DFT results

ordered PbTi$_{0.5}$Hf$_{0.5}$O$_3$ in No. 123 was studied in DFT (LDA), where its volume equals 12.7 A^3/atom.

Within MACE-MPA-0 (machine-learned potential), ordered SrHf$_{0.5}$Ti$_{0.5}$O$_3$ in No. 38 is found to have a volume of 13.4 A^3/atom.